First-principles data

CsCl-type MgLa was studied in r²SCAN, where its density of states within about 0.2 eV of the Fermi level equals 1.033 states/eV per atom, its mean Fermi velocity equals 3.532 10⁵ m/s, its Drude plasma energy (mean over directions) equals 3.586 eV and its resistivity times mean free path, ρλ (mean over directions) equals 15.93 10⁻¹⁶ Ω m².
Within GGA-PBE, RhTe (P63/mmc) is found to have a density of states within about 0.2 eV of the Fermi level of 0.670 states/eV per atom and a mean Fermi velocity of 4.960 10⁵ m/s.